HSE06 + spin-orbit coupling gives free holes in HfCuGe (hafnium copper germanide) (I4/mmm) a 300 K Seebeck coefficient when doped to 1e+18 carriers per cubic centimeter of -2 μV K⁻¹, a 300 K Seebeck coefficient when doped to 1e+19 carriers per cubic centimeter of -2 μV K⁻¹, a 300 K Seebeck coefficient when doped to 1e+20 carriers per cubic centimeter of -2 μV K⁻¹ and a 300 K Seebeck coefficient when doped to 1e+21 carriers per cubic centimeter of -2 μV K⁻¹. r2SCAN+U predicts that MnP₂O₇ (P1̄) has an average frequency weighted by the Mn partial VDOS of 351 cm-1, an average frequency weighted by the P partial VDOS of 631 cm-1 and an average frequency weighted by the O partial VDOS of 537 cm-1.